Relaxed structures from a DFT study of Si3H8 adsorbed on Si-terminated MnP-type RhSi(011) (axes b < a < c) precovered with 8.8 Cl per nm²

They can include metastable forms and reference structures, such as a clean host or a free molecule. Learned potentials proposed many of the starting structures, and made any amorphous part.

A slab (Cl14H8Rh48Si51), relaxed in rev-vdW-DF2 with the first 48 atoms held:
121
Lattice="13.2151 0 0 -5.5688 11.9845 0 0 0 27.5" pbc="T T F"
Si 12.645 1.027 6
Si 5.431 1.414 6
Si 7.949 4.023 6
Si 0.735 4.41 6
Si 3.253 7.019 6
Si 9.255 7.406 6
Si -1.443 10.016 6
Si 4.559 10.403 6
Rh 10.353 0.718 6.726
Rh 1.421 2.201 6.726
Rh 5.657 3.714 6.726
Rh 9.94 5.197 6.726
Rh 0.961 6.71 6.726
Rh 5.244 8.194 6.726
Rh -3.735 9.707 6.726
Rh 0.548 11.19 6.726
Rh 3.475 0.243 6.992
Rh 7.711 1.756 6.992
Rh -1.221 3.239 6.992
Rh 3.015 4.752 6.992
Rh 7.298 6.235 6.992
Rh -1.681 7.748 6.992
Rh 2.602 9.231 6.992
Rh 6.838 10.744 6.992
Si 3.701 2.543 7.718
Si 9.702 2.93 7.718
Si -0.995 5.539 7.718
Si 5.006 5.926 7.718
Si 7.524 8.535 7.718
Si 0.31 8.922 7.718
Si 2.828 11.531 7.718
Si -4.386 11.918 7.718
Si 0.161 2.173 8.795
Si 6.162 2.559 8.795
Si 8.68 5.169 8.795
Si 1.466 5.556 8.795
Si 3.984 8.165 8.795
Si -3.23 8.552 8.795
Si -0.712 11.161 8.795
Si 5.289 11.548 8.795
Rh 6.848 0.35 9.521
Rh 11.084 1.863 9.521
Rh 2.152 3.346 9.521
Rh 6.388 4.859 9.521
Rh -2.544 6.343 9.521
Rh 1.692 7.856 9.521
Rh 5.975 9.339 9.521
Rh -3.004 10.852 9.521
Rh 4.248 1.417 9.734
Rh -0.95 8.93 9.712
Rh 8.447 2.935 9.785
Rh -0.458 4.4 9.79
Rh 3.752 5.931 9.789
Rh 8.047 7.382 9.756
Rh 3.363 10.398 9.799
Rh 7.571 11.924 9.803
Si 9.098 0.729 10.523
Si 1.964 1.07 10.482
Si 4.403 3.717 10.51
Si 10.48 4.077 10.513
Si -0.283 6.728 10.465
Si 5.78 7.067 10.508
Si 8.235 9.71 10.513
Si 1.072 10.05 10.51
Si 5.628 0.381 11.644
Si 11.638 0.821 11.615
Si 0.953 3.384 11.604
Si 6.93 3.791 11.593
Si 9.494 6.436 11.646
Si 2.251 6.791 11.597
Si 4.799 9.419 11.61
Si -2.422 9.796 11.693
Rh 3.314 0.151 12.182
Rh -1.688 7.568 12.16
Rh 7.62 1.579 12.292
Rh -1.354 3.115 12.323
Rh 2.925 4.567 12.295
Rh 7.176 6.097 12.268
Rh 2.493 9.069 12.309
Rh 8.815 8.608 12.436
Rh 6.771 10.59 12.354
Rh 0.7 1.149 12.501
Rh 5.002 2.621 12.487
Rh 9.188 4.137 12.453
Rh 0.316 5.609 12.47
Rh 4.532 7.143 12.491
Rh -0.148 10.122 12.457
Rh 4.131 11.617 12.508
Si 9.811 1.983 13.346
Si 5.113 4.957 13.346
Si -1.96 5.354 13.291
Si 0.392 7.929 13.312
Si 6.593 8.252 13.306
Si -4.115 10.921 13.281
Si 1.864 11.223 13.339
Si 2.792 2.184 13.357
Cl 6.371 1.952 14.386
Cl -0.457 2.151 14.399
Cl 1.668 4.945 14.384
Cl 8.025 5.115 14.359
Cl 3.333 8.103 14.396
Cl 5.527 10.981 14.421
Cl -2.053 5.444 15.348
Cl -3.768 10.63 15.3
Cl 9.706 2.01 15.409
Cl 2.85 2.077 15.416
Cl 4.994 4.972 15.407
Cl 0.18 8.077 15.359
Cl 6.784 8.149 15.361
Cl 1.859 11.123 15.402
H 12.599 0.287 16.696
H 0.592 3.68 17.241
H 11.467 3.622 17.894
H 2.836 0.528 18.111
Si 12.861 0.747 18.095
Si -0.387 3.091 18.205
H -3.794 10.404 18.661
Si -3.869 11.884 18.851
H 11.769 0.205 18.965
H -0.014 3.526 19.585
H 1.86 0.203 20.304

A slab (Cl14H8Rh48Si51), relaxed in rev-vdW-DF2 with the first 48 atoms held:
121
Lattice="13.2151 0 0 -5.5688 11.9845 0 0 0 27.5" pbc="T T F"
Si 12.645 1.027 6
Si 5.431 1.414 6
Si 7.949 4.023 6
Si 0.735 4.41 6
Si 3.253 7.019 6
Si 9.255 7.406 6
Si -1.443 10.016 6
Si 4.559 10.403 6
Rh 10.353 0.718 6.726
Rh 1.421 2.201 6.726
Rh 5.657 3.714 6.726
Rh 9.94 5.197 6.726
Rh 0.961 6.71 6.726
Rh 5.244 8.194 6.726
Rh -3.735 9.707 6.726
Rh 0.548 11.19 6.726
Rh 3.475 0.243 6.992
Rh 7.711 1.756 6.992
Rh -1.221 3.239 6.992
Rh 3.015 4.752 6.992
Rh 7.298 6.235 6.992
Rh -1.681 7.748 6.992
Rh 2.602 9.231 6.992
Rh 6.838 10.744 6.992
Si 3.701 2.543 7.718
Si 9.702 2.93 7.718
Si -0.995 5.539 7.718
Si 5.006 5.926 7.718
Si 7.524 8.535 7.718
Si 0.31 8.922 7.718
Si 2.828 11.531 7.718
Si -4.386 11.918 7.718
Si 0.161 2.173 8.795
Si 6.162 2.559 8.795
Si 8.68 5.169 8.795
Si 1.466 5.556 8.795
Si 3.984 8.165 8.795
Si -3.23 8.552 8.795
Si -0.712 11.161 8.795
Si 5.289 11.548 8.795
Rh 6.848 0.35 9.521
Rh 11.084 1.863 9.521
Rh 2.152 3.346 9.521
Rh 6.388 4.859 9.521
Rh -2.544 6.343 9.521
Rh 1.692 7.856 9.521
Rh 5.975 9.339 9.521
Rh -3.004 10.852 9.521
Rh -0.449 4.411 9.733
Rh 7.569 11.927 9.712
Rh 4.235 1.409 9.798
Rh 8.444 2.936 9.801
Rh 3.751 5.931 9.785
Rh 8.061 7.396 9.791
Rh -0.944 8.925 9.788
Rh 3.352 10.378 9.755
Si 9.111 0.721 10.512
Si 1.942 1.063 10.51
Si 4.402 3.726 10.52
Si 10.484 4.065 10.483
Si -0.292 6.71 10.513
Si 5.783 7.073 10.514
Si 8.234 9.725 10.464
Si 1.085 10.063 10.505
Si 5.669 0.426 11.607
Si 0.926 3.379 11.643
Si 6.941 3.817 11.613
Si 9.47 6.38 11.604
Si 2.233 6.783 11.594
Si 4.798 9.432 11.647
Si -2.447 9.782 11.593
Si 11.664 0.81 11.702
Rh -1.386 3.147 12.189
Rh 6.83 10.566 12.161
Rh 3.363 0.076 12.301
Rh 7.64 1.598 12.342
Rh 2.923 4.57 12.289
Rh 7.163 6.111 12.326
Rh -1.773 7.562 12.295
Rh 2.479 9.091 12.264
Rh 4.118 11.604 12.437
Rh 0.727 1.139 12.464
Rh 5.006 2.627 12.499
Rh 9.212 4.146 12.494
Rh 0.305 5.618 12.494
Rh 4.491 7.133 12.454
Rh 8.831 8.603 12.467
Rh -0.167 10.135 12.485
Si 9.959 1.936 13.287
Si 2.745 2.229 13.336
Si 5.114 4.978 13.345
Si 0.417 7.952 13.345
Si 6.557 8.35 13.296
Si -4.302 10.926 13.303
Si 1.895 11.244 13.301
Si -1.91 5.183 13.356
Cl 6.411 1.993 14.415
Cl 1.667 4.91 14.39
Cl 8.06 5.139 14.401
Cl -3.03 7.959 14.38
Cl 3.321 8.099 14.358
Cl -1.361 11.095 14.388
Cl 10.197 1.693 15.323
Cl 2.84 2.113 15.397
Cl 4.999 5.005 15.405
Cl -1.875 5.107 15.416
Cl 0.295 7.974 15.404
Cl 6.466 8.445 15.354
Cl -4.512 11.083 15.35
Cl 2.074 11.131 15.356
H -0.101 2.504 16.122
H 0.92 5.76 17.492
Si -0.074 2.705 17.602
H 2.744 4.196 17.827
H 11.745 3.013 18.053
Si 1.324 4.498 18.182
H 2.054 0.426 18.262
H 7.426 11.564 18.281
Si 0.647 0.738 18.657
H 1.242 4.717 19.659
H 0.596 0.909 20.14

A slab (Cl14H8Rh48Si51), relaxed in rev-vdW-DF2 with the first 48 atoms held:
121
Lattice="13.2151 0 0 -5.5688 11.9845 0 0 0 27.5" pbc="T T F"
Si 12.645 1.027 6
Si 5.431 1.414 6
Si 7.949 4.023 6
Si 0.735 4.41 6
Si 3.253 7.019 6
Si 9.255 7.406 6
Si -1.443 10.016 6
Si 4.559 10.403 6
Rh 10.353 0.718 6.726
Rh 1.421 2.201 6.726
Rh 5.657 3.714 6.726
Rh 9.94 5.197 6.726
Rh 0.961 6.71 6.726
Rh 5.244 8.194 6.726
Rh -3.735 9.707 6.726
Rh 0.548 11.19 6.726
Rh 3.475 0.243 6.992
Rh 7.711 1.756 6.992
Rh -1.221 3.239 6.992
Rh 3.015 4.752 6.992
Rh 7.298 6.235 6.992
Rh -1.681 7.748 6.992
Rh 2.602 9.231 6.992
Rh 6.838 10.744 6.992
Si 3.701 2.543 7.718
Si 9.702 2.93 7.718
Si -0.995 5.539 7.718
Si 5.006 5.926 7.718
Si 7.524 8.535 7.718
Si 0.31 8.922 7.718
Si 2.828 11.531 7.718
Si -4.386 11.918 7.718
Si 0.161 2.173 8.795
Si 6.162 2.559 8.795
Si 8.68 5.169 8.795
Si 1.466 5.556 8.795
Si 3.984 8.165 8.795
Si -3.23 8.552 8.795
Si -0.712 11.161 8.795
Si 5.289 11.548 8.795
Rh 6.848 0.35 9.521
Rh 11.084 1.863 9.521
Rh 2.152 3.346 9.521
Rh 6.388 4.859 9.521
Rh -2.544 6.343 9.521
Rh 1.692 7.856 9.521
Rh 5.975 9.339 9.521
Rh -3.004 10.852 9.521
Rh 4.22 1.398 9.76
Rh -0.457 4.408 9.803
Rh 3.757 5.916 9.801
Rh 8.057 7.406 9.794
Rh -0.945 8.935 9.806
Rh 3.368 10.4 9.794
Rh 7.578 11.929 9.799
Rh 8.438 2.932 9.867
Si 9.113 0.727 10.505
Si 1.971 1.063 10.531
Si 10.484 4.07 10.521
Si -0.298 6.727 10.504
Si 5.783 7.056 10.517
Si 8.224 9.725 10.519
Si 1.084 10.057 10.465
Si 4.428 3.693 10.571
Si 5.634 0.504 11.587
Si 11.66 0.838 11.588
Si 0.984 3.417 11.597
Si 6.918 3.826 11.643
Si 9.477 6.419 11.595
Si 2.26 6.781 11.582
Si 4.816 9.422 11.6
Si -2.458 9.841 11.609
Rh -1.328 3.129 12.322
Rh 7.184 6.127 12.34
Rh -1.774 7.599 12.312
Rh 2.503 9.065 12.284
Rh 6.767 10.612 12.335
Rh 3.377 0.156 12.352
Rh 2.951 4.601 12.361
Rh -0.173 10.122 12.442
Rh 0.705 1.164 12.5
Rh 7.632 1.588 12.495
Rh 9.206 4.157 12.491
Rh 0.31 5.624 12.472
Rh 4.536 7.172 12.491
Rh 8.832 8.644 12.495
Rh 4.154 11.662 12.507
Rh 5.019 2.683 12.7
Si 1.887 11.204 13.029
Si -1.92 5.28 13.329
Si 0.427 7.949 13.302
Si 6.595 8.286 13.346
Si -4.236 10.976 13.346
Si 9.908 2.012 13.352
Si 2.708 2.285 13.39
Si 5.137 5.041 13.386
H 7.495 1.133 14.097
H 4.873 2.087 14.331
Cl -0.484 2.141 14.409
Cl 1.677 5.041 14.416
Cl 8.241 5.395 14.415
Cl -2.944 8.075 14.402
Cl 3.356 8.216 14.415
Cl 5.521 11.018 14.432
Cl -1.124 11.213 14.464
Si 6.441 2.28 14.706
H 1.915 10.934 14.823
H 7.115 3.536 15.052
Cl -1.837 5.182 15.395
Cl 0.305 7.975 15.372
Cl 6.653 8.207 15.415
Cl -4.289 10.973 15.412
Cl 9.742 2.021 15.457
Cl 2.63 2.195 15.478
Cl 4.989 5.137 15.472
Si 2.059 11.102 16.387
H 3.522 11.253 16.598
Si 6.355 1.048 16.726
H 1.541 9.841 16.969
H 4.962 0.709 17.129
H 7.006 1.909 17.762

A slab (Cl14H8Rh48Si51), relaxed in rev-vdW-DF2 with the first 48 atoms held:
121
Lattice="13.2151 0 0 -5.5688 11.9845 0 0 0 27.5" pbc="T T F"
Si 12.645 1.027 6
Si 5.431 1.414 6
Si 7.949 4.023 6
Si 0.735 4.41 6
Si 3.253 7.019 6
Si 9.255 7.406 6
Si -1.443 10.016 6
Si 4.559 10.403 6
Rh 10.353 0.718 6.726
Rh 1.421 2.201 6.726
Rh 5.657 3.714 6.726
Rh 9.94 5.197 6.726
Rh 0.961 6.71 6.726
Rh 5.244 8.194 6.726
Rh -3.735 9.707 6.726
Rh 0.548 11.19 6.726
Rh 3.475 0.243 6.992
Rh 7.711 1.756 6.992
Rh -1.221 3.239 6.992
Rh 3.015 4.752 6.992
Rh 7.298 6.235 6.992
Rh -1.681 7.748 6.992
Rh 2.602 9.231 6.992
Rh 6.838 10.744 6.992
Si 3.701 2.543 7.718
Si 9.702 2.93 7.718
Si -0.995 5.539 7.718
Si 5.006 5.926 7.718
Si 7.524 8.535 7.718
Si 0.31 8.922 7.718
Si 2.828 11.531 7.718
Si -4.386 11.918 7.718
Si 0.161 2.173 8.795
Si 6.162 2.559 8.795
Si 8.68 5.169 8.795
Si 1.466 5.556 8.795
Si 3.984 8.165 8.795
Si -3.23 8.552 8.795
Si -0.712 11.161 8.795
Si 5.289 11.548 8.795
Rh 6.848 0.35 9.521
Rh 11.084 1.863 9.521
Rh 2.152 3.346 9.521
Rh 6.388 4.859 9.521
Rh -2.544 6.343 9.521
Rh 1.692 7.856 9.521
Rh 5.975 9.339 9.521
Rh -3.004 10.852 9.521
Rh 3.366 10.392 9.713
Rh 7.577 11.939 9.733
Rh 4.234 1.407 9.789
Rh 8.449 2.937 9.798
Rh -0.461 4.403 9.784
Rh 3.74 5.915 9.756
Rh 8.06 7.396 9.802
Rh -0.949 8.929 9.792
Si 9.099 0.712 10.51
Si 1.952 1.065 10.509
Si 4.41 3.726 10.507
Si 10.479 4.065 10.52
Si -0.283 6.728 10.514
Si 5.771 7.067 10.513
Si 8.225 9.723 10.482
Si 1.089 10.067 10.466
Si 5.645 0.408 11.595
Si 11.628 0.768 11.642
Si 0.953 3.388 11.592
Si 6.955 3.825 11.609
Si 9.493 6.406 11.614
Si 2.273 6.829 11.647
Si -2.463 9.78 11.605
Si 4.774 9.421 11.698
Rh 2.443 9.149 12.163
Rh 6.824 10.557 12.184
Rh 3.346 0.083 12.295
Rh 7.609 1.587 12.306
Rh -1.345 3.081 12.287
Rh 2.941 4.583 12.267
Rh 7.186 6.107 12.349
Rh -1.736 7.575 12.327
Rh 4.53 7.128 12.439
Rh 0.706 1.146 12.486
Rh 5.003 2.624 12.49
Rh 9.23 4.149 12.504
Rh 0.316 5.582 12.455
Rh 8.832 8.606 12.496
Rh -0.177 10.141 12.472
Rh 4.111 11.624 12.46
Si 9.828 1.929 13.334
Si 2.775 2.232 13.344
Si 5.141 4.96 13.305
Si -1.9 5.238 13.345
Si 0.549 7.969 13.297
Si 6.512 8.355 13.288
Si 1.895 11.188 13.313
Si -4.325 10.941 13.351
Cl 6.378 1.939 14.393
Cl -0.493 2.09 14.381
Cl 1.689 4.933 14.359
Cl 8.063 5.151 14.42
Cl -2.997 7.981 14.403
Cl -1.342 11.093 14.384
Cl 6.164 8.513 15.318
Cl 9.714 1.924 15.397
Cl 2.838 2.132 15.406
Cl -1.827 5.145 15.406
Cl 4.963 5.08 15.359
Cl 0.668 7.925 15.355
Cl -4.431 10.951 15.41
Cl 2.14 11.063 15.359
H 5.969 11.374 16.712
H -0.62 2.752 17.245
H 2.135 0.225 17.977
Si 5.713 11.942 18.069
H 9.83 0.288 18.185
Si -0.59 1.85 18.438
Si 1.618 1.238 18.945
H 2.526 2.425 18.915
H 6.039 10.897 19.088
H -1.138 2.618 19.602
H 1.659 0.64 20.313

A slab (Cl14H8Rh48Si51), relaxed in rev-vdW-DF2 with the first 48 atoms held:
121
Lattice="13.2151 0 0 -5.5688 11.9845 0 0 0 27.5" pbc="T T F"
Si 12.645 1.027 6
Si 5.431 1.414 6
Si 7.949 4.023 6
Si 0.735 4.41 6
Si 3.253 7.019 6
Si 9.255 7.406 6
Si -1.443 10.016 6
Si 4.559 10.403 6
Rh 10.353 0.718 6.726
Rh 1.421 2.201 6.726
Rh 5.657 3.714 6.726
Rh 9.94 5.197 6.726
Rh 0.961 6.71 6.726
Rh 5.244 8.194 6.726
Rh -3.735 9.707 6.726
Rh 0.548 11.19 6.726
Rh 3.475 0.243 6.992
Rh 7.711 1.756 6.992
Rh -1.221 3.239 6.992
Rh 3.015 4.752 6.992
Rh 7.298 6.235 6.992
Rh -1.681 7.748 6.992
Rh 2.602 9.231 6.992
Rh 6.838 10.744 6.992
Si 3.701 2.543 7.718
Si 9.702 2.93 7.718
Si -0.995 5.539 7.718
Si 5.006 5.926 7.718
Si 7.524 8.535 7.718
Si 0.31 8.922 7.718
Si 2.828 11.531 7.718
Si -4.386 11.918 7.718
Si 0.161 2.173 8.795
Si 6.162 2.559 8.795
Si 8.68 5.169 8.795
Si 1.466 5.556 8.795
Si 3.984 8.165 8.795
Si -3.23 8.552 8.795
Si -0.712 11.161 8.795
Si 5.289 11.548 8.795
Rh 6.848 0.35 9.521
Rh 11.084 1.863 9.521
Rh 2.152 3.346 9.521
Rh 6.388 4.859 9.521
Rh -2.544 6.343 9.521
Rh 1.692 7.856 9.521
Rh 5.975 9.339 9.521
Rh -3.004 10.852 9.521
Rh 4.247 1.416 9.734
Rh -0.95 8.93 9.712
Rh 8.448 2.935 9.783
Rh -0.458 4.4 9.792
Rh 3.752 5.932 9.788
Rh 8.048 7.382 9.756
Rh 3.362 10.398 9.798
Rh 7.571 11.924 9.803
Si 9.1 0.728 10.52
Si 1.963 1.07 10.484
Si 4.402 3.717 10.506
Si 10.48 4.076 10.515
Si -0.285 6.728 10.466
Si 5.781 7.068 10.506
Si 8.235 9.71 10.514
Si 1.071 10.05 10.509
Si 5.625 0.38 11.644
Si 11.638 0.822 11.616
Si 0.951 3.383 11.605
Si 6.932 3.791 11.59
Si 9.494 6.437 11.647
Si 2.249 6.791 11.597
Si 4.798 9.42 11.609
Si -2.425 9.796 11.697
Rh 3.312 0.149 12.185
Rh -1.689 7.568 12.164
Rh 7.62 1.578 12.283
Rh -1.355 3.114 12.329
Rh 2.924 4.567 12.291
Rh 7.176 6.097 12.267
Rh 2.491 9.069 12.309
Rh 8.814 8.61 12.44
Rh 6.77 10.59 12.352
Rh 0.7 1.151 12.503
Rh 5.001 2.62 12.482
Rh 9.189 4.138 12.455
Rh 0.315 5.609 12.471
Rh 4.531 7.144 12.487
Rh -0.148 10.122 12.456
Rh 4.13 11.617 12.508
Si 9.809 1.982 13.345
Si 5.115 4.957 13.33
Si -1.96 5.354 13.299
Si 0.392 7.93 13.312
Si 6.59 8.252 13.305
Si -4.119 10.923 13.29
Si 1.863 11.224 13.336
Si 2.794 2.183 13.361
Cl 6.38 1.96 14.373
Cl -0.456 2.143 14.407
Cl 1.67 4.945 14.382
Cl 8.025 5.117 14.36
Cl 3.333 8.103 14.395
Cl 5.53 10.981 14.422
Cl -3.817 10.67 15.319
Cl 9.693 2.01 15.406
Cl 2.863 2.086 15.422
Cl 4.988 4.981 15.391
Cl -2.052 5.437 15.357
Cl 0.182 8.079 15.359
Cl 6.777 8.139 15.36
Cl 1.85 11.132 15.401
H 6.127 2.152 17.1
H 7.314 5.702 17.473
H 9.095 4.091 17.815
H 3.653 4.767 18.1
Si 7.786 4.582 18.341
Si 6.199 2.854 18.419
H 3.05 2.558 18.897
Si 4.067 3.648 18.999
H 6.633 1.85 19.442
H 7.998 5.116 19.721
H 4.084 4.155 20.404

A slab (Cl14H8Rh48Si51), relaxed in rev-vdW-DF2 with the first 48 atoms held:
121
Lattice="13.2151 0 0 -5.5688 11.9845 0 0 0 27.5" pbc="T T F"
Si 12.645 1.027 6
Si 5.431 1.414 6
Si 7.949 4.023 6
Si 0.735 4.41 6
Si 3.253 7.019 6
Si 9.255 7.406 6
Si -1.443 10.016 6
Si 4.559 10.403 6
Rh 10.353 0.718 6.726
Rh 1.421 2.201 6.726
Rh 5.657 3.714 6.726
Rh 9.94 5.197 6.726
Rh 0.961 6.71 6.726
Rh 5.244 8.194 6.726
Rh -3.735 9.707 6.726
Rh 0.548 11.19 6.726
Rh 3.475 0.243 6.992
Rh 7.711 1.756 6.992
Rh -1.221 3.239 6.992
Rh 3.015 4.752 6.992
Rh 7.298 6.235 6.992
Rh -1.681 7.748 6.992
Rh 2.602 9.231 6.992
Rh 6.838 10.744 6.992
Si 3.701 2.543 7.718
Si 9.702 2.93 7.718
Si -0.995 5.539 7.718
Si 5.006 5.926 7.718
Si 7.524 8.535 7.718
Si 0.31 8.922 7.718
Si 2.828 11.531 7.718
Si -4.386 11.918 7.718
Si 0.161 2.173 8.795
Si 6.162 2.559 8.795
Si 8.68 5.169 8.795
Si 1.466 5.556 8.795
Si 3.984 8.165 8.795
Si -3.23 8.552 8.795
Si -0.712 11.161 8.795
Si 5.289 11.548 8.795
Rh 6.848 0.35 9.521
Rh 11.084 1.863 9.521
Rh 2.152 3.346 9.521
Rh 6.388 4.859 9.521
Rh -2.544 6.343 9.521
Rh 1.692 7.856 9.521
Rh 5.975 9.339 9.521
Rh -3.004 10.852 9.521
Rh 3.374 10.407 9.739
Rh 4.237 1.407 9.788
Rh 8.451 2.929 9.793
Rh -0.46 4.403 9.791
Rh 3.741 5.914 9.758
Rh 8.058 7.399 9.791
Rh -0.945 8.929 9.795
Rh 7.564 11.913 9.835
Si 9.111 0.709 10.527
Si 1.963 1.063 10.511
Si 4.406 3.725 10.498
Si 10.486 4.062 10.502
Si -0.273 6.728 10.507
Si 5.768 7.06 10.499
Si 8.219 9.708 10.515
Si 1.106 10.055 10.479
Si 5.66 0.396 11.592
Si 11.602 0.782 11.62
Si 0.949 3.382 11.594
Si 6.948 3.788 11.585
Si 9.509 6.419 11.601
Si 2.279 6.845 11.647
Si 4.749 9.401 11.649
Si -2.446 9.79 11.586
Rh 2.444 9.154 12.218
Rh 3.354 0.104 12.302
Rh 7.613 1.587 12.314
Rh -1.348 3.077 12.304
Rh 2.938 4.586 12.263
Rh 7.201 6.073 12.285
Rh -1.734 7.586 12.323
Rh 0.314 5.577 12.446
Rh 0.688 1.127 12.484
Rh 4.997 2.615 12.477
Rh 9.232 4.157 12.466
Rh 4.558 7.122 12.454
Rh 8.838 8.629 12.488
Rh -0.185 10.129 12.459
Rh 6.723 10.567 12.507
Rh 4.097 11.651 12.62
Si 9.809 2.016 13.341
Si 2.77 2.244 13.33
Si 5.138 4.934 13.29
Si -1.9 5.25 13.327
Si 0.554 7.96 13.299
Si 6.591 8.18 13.308
Si -4.183 10.943 13.345
Si 1.845 11.186 13.368
H 6.819 11.062 14.067
H 4.101 11.673 14.327
Cl 6.373 1.989 14.395
Cl -0.49 2.08 14.398
Cl 1.697 4.954 14.354
Cl 8.052 5.113 14.375
Cl -2.959 7.975 14.406
Cl -1.314 11.107 14.377
Si 5.223 10.531 14.602
H 4.486 9.235 14.655
Cl 4.958 5.079 15.348
Cl 9.663 2.114 15.416
Cl 2.823 2.151 15.395
Cl -1.827 5.157 15.391
Cl 0.639 7.905 15.363
Cl 6.815 8.049 15.396
Cl -4.257 10.939 15.438
Cl 1.8 11.117 15.454
H 12.083 0.544 16.773
Si 5.679 11.296 16.819
H 4.301 11.649 17.286
H 7.946 9.322 17.996
H 5.668 8.488 18.314
Si 6.539 9.698 18.308
H 6.487 10.34 19.657

A slab (Cl14H8Rh48Si51), relaxed in rev-vdW-DF2 with the first 48 atoms held:
121
Lattice="13.2151 0 0 -5.5688 11.9845 0 0 0 27.5" pbc="T T F"
Si 12.645 1.027 6
Si 5.431 1.414 6
Si 7.949 4.023 6
Si 0.735 4.41 6
Si 3.253 7.019 6
Si 9.255 7.406 6
Si -1.443 10.016 6
Si 4.559 10.403 6
Rh 10.353 0.718 6.726
Rh 1.421 2.201 6.726
Rh 5.657 3.714 6.726
Rh 9.94 5.197 6.726
Rh 0.961 6.71 6.726
Rh 5.244 8.194 6.726
Rh -3.735 9.707 6.726
Rh 0.548 11.19 6.726
Rh 3.475 0.243 6.992
Rh 7.711 1.756 6.992
Rh -1.221 3.239 6.992
Rh 3.015 4.752 6.992
Rh 7.298 6.235 6.992
Rh -1.681 7.748 6.992
Rh 2.602 9.231 6.992
Rh 6.838 10.744 6.992
Si 3.701 2.543 7.718
Si 9.702 2.93 7.718
Si -0.995 5.539 7.718
Si 5.006 5.926 7.718
Si 7.524 8.535 7.718
Si 0.31 8.922 7.718
Si 2.828 11.531 7.718
Si -4.386 11.918 7.718
Si 0.161 2.173 8.795
Si 6.162 2.559 8.795
Si 8.68 5.169 8.795
Si 1.466 5.556 8.795
Si 3.984 8.165 8.795
Si -3.23 8.552 8.795
Si -0.712 11.161 8.795
Si 5.289 11.548 8.795
Rh 6.848 0.35 9.521
Rh 11.084 1.863 9.521
Rh 2.152 3.346 9.521
Rh 6.388 4.859 9.521
Rh -2.544 6.343 9.521
Rh 1.692 7.856 9.521
Rh 5.975 9.339 9.521
Rh -3.004 10.852 9.521
Rh 8.065 7.402 9.725
Rh -0.945 8.941 9.734
Rh 4.236 1.405 9.781
Rh 8.434 2.922 9.754
Rh -0.459 4.403 9.79
Rh 3.749 5.931 9.784
Rh 3.361 10.399 9.791
Rh 7.577 11.912 9.804
Si 9.099 0.736 10.494
Si 1.964 1.061 10.506
Si 4.419 3.73 10.506
Si 10.458 4.084 10.505
Si -0.301 6.73 10.478
Si 5.797 7.066 10.473
Si 1.069 10.056 10.505
Si 8.237 9.675 10.579
Si 5.639 0.381 11.594
Si 11.644 0.808 11.593
Si 0.976 3.408 11.601
Si 2.23 6.776 11.59
Si 4.777 9.388 11.599
Si -2.483 9.731 11.636
Si 6.97 3.848 11.653
Si 9.461 6.456 11.733
Rh 7.138 6.169 12.207
Rh -1.69 7.541 12.204
Rh 3.337 0.08 12.284
Rh 7.632 1.589 12.25
Rh -1.341 3.096 12.296
Rh 2.965 4.569 12.317
Rh 2.462 9.069 12.27
Rh 6.73 10.58 12.338
Rh 5.014 2.58 12.443
Rh 9.228 4.149 12.444
Rh 4.495 7.13 12.445
Rh 0.698 1.16 12.472
Rh 0.33 5.6 12.468
Rh -0.183 10.126 12.485
Rh 4.116 11.601 12.469
Rh 8.812 8.657 12.649
Si 9.823 1.967 13.28
Si 2.8 2.242 13.328
Si 5.24 4.969 13.294
Si -1.962 5.313 13.284
Si 6.542 8.203 13.35
Si 1.889 11.21 13.333
Si 0.373 7.938 13.358
Si -4.271 10.98 13.361
Cl 6.375 1.914 14.346
Cl 3.3 8.08 14.342
Cl -0.461 2.174 14.377
Cl 1.711 4.978 14.389
Cl -1.431 11.018 14.39
Cl 5.481 11.04 14.397
H 9.101 8.471 14.504
Cl 9.636 2.078 15.335
Cl -1.909 5.132 15.345
Cl 2.886 2.169 15.39
Cl 5.362 4.902 15.353
Cl 0.319 7.946 15.423
Cl 6.334 8.166 15.418
Cl 1.952 11.11 15.395
Cl -4.473 11.207 15.424
H 8.849 6.493 15.839
H -2.302 7.833 15.893
Si 9.428 7.862 15.92
H -1.506 10.323 17.671
Si 8.814 9.013 17.88
H 7.448 9.61 17.852
H -3.203 11.966 18.237
Si -2.736 10.571 18.481
H 8.808 7.9 18.891
H -2.399 10.416 19.927
